Computed values

crystal	space group	theory	refractive index n (λ → ∞)	ε∞	index of refraction at 589 nm	long-wavelength birefringence	birefringence at 589 nm	direct-transition absorption onset at α = 1 × 10⁴ cm⁻¹ [eV]
KNaMoF6	P-31c	r2SCAN+U shifted to the HSE06 gap	1.45	2.11	1.47	0.016	0.016	5.52